First-principles data

* product complex of the gas-phase protolysis Ti(N(CH3)2)4 + CH3CH(CH3)OH → Ti(CH3CH(CH3)O)(N(CH3)2)3 + HN(CH3)2, S = 0: ωB97M-V//ωB97X-D3(BJ) (remark: not checked against measurements) enthalpy at 298 K relative to the separated reactants -108.3 kJ/mol
* pre-reactive complex for gas-phase ligand exchange between ZrHF3 and BH3 to form ZrH2F2 and BH2F, S = 0: r²SCAN-D4//ωB97X-D3(BJ) (remark: not checked against measurements) enthalpy at 298 K relative to the separated reactants -218.8 kJ/mol
* product-side complex in the gas-phase protolytic ligand exchange Ir(CH3O)2F4 + CH3OH → Ir(CH3O)3F3 + HF, spin-3/2 state: r²SCAN-D4//ωB97X-D3(BJ) (remark: not checked against measurements; strong spin-orbit coupling is left out) enthalpy at 298 K relative to the separated reactants -66.6 kJ/mol
* the reactant complex of the gas-phase ligand exchange Ti(CH3)Cl3 + AlCl3 → TiCl4 + Al(CH3)Cl2, singlet: PBE0-D3(BJ)//ωB97X-D3(BJ) (remark: not checked against measurements) enthalpy at 298 K relative to the separated reactants -75.3 kJ/mol
* product complex of the gas-phase reaction MoO2Br2 + Si(OH)3(Si(OH)3) → MoO2(Si(OH)3)Br + SiBr(OH)3, singlet; second reactant: a molecular model of an oxygen vacancy, which is an Si-Si bond; surface modeled: silica: r²SCAN-D4//ωB97X-D3(BJ) (remark: not checked against measurements) enthalpy at 298 K relative to the separated reactants -59.2 kJ/mol
* reactant complex of the gas-phase protolysis TiCp(OH)2Cl + H2O → TiCp(OH)3 + HCl, S = 0: r²SCAN-D4//ωB97X-D3(BJ) (remark: not checked against measurements) enthalpy at 298 K relative to the separated reactants -33.9 kJ/mol
* pre-abstraction complex for Ga(C2H5)3 + Br → Ga(CH3CH)(C2H5)2 + HBr (gas phase), multiplicity = 2: PW6B95-D3(BJ)//ωB97X-D3(BJ) (remark: not checked against measurements) enthalpy at 298 K relative to the separated reactants -158.6 kJ/mol
* complex formed between IrCl3 and SiCl3 prior to the gas-phase abstraction yielding IrCl2 and SiCl4, spin-3/2 state: PW6B95-D3(BJ)//ωB97X-D3(BJ) (remark: not checked against measurements; a run didn't converge; strong spin-orbit coupling is left out) enthalpy at 298 K relative to the separated reactants -196.6 kJ/mol
* intermediate of the gas-phase silylation Mo(N(CH3)2)4 + SiH2Cl2 → Mo(N(CH3)2)3(SiHCl2) + HN(CH3)2, singlet electronic state, Mo still bonded to N and H newly bonded to N, no other reacting bonds present: r²SCAN-D4//ωB97X-D3(BJ) (remark: not checked against measurements) enthalpy at 298 K relative to the separated reactants 86.6 kJ/mol
* RuH2F3···SiH3F product complex formed by gas-phase ligand exchange between RuHF4 and SiH4, spin-3/2 state: ωB97M-V//ωB97X-D3(BJ) (ωB97X-V for some structures) (remark: not checked against measurements) enthalpy at 298 K relative to the separated reactants -37.7 kJ/mol
* reactant complex of the gas-phase abstraction Ru(MeCp)2 + H → Ru(cyclo[C(CH2)CHCHCHCH])(MeCp) + H2, multiplicity = 2: PW6B95-D3(BJ)//ωB97X-D3(BJ) (remark: not checked against measurements) enthalpy at 298 K relative to the separated reactants 0.7 kJ/mol
* the reactant complex of the gas-phase ligand exchange SnHCl + BH3 → SnH2 + BH2Cl, singlet: PBE0-D3(BJ)//ωB97X-D3(BJ) (remark: not checked against measurements) enthalpy at 298 K relative to the separated reactants -163.3 kJ/mol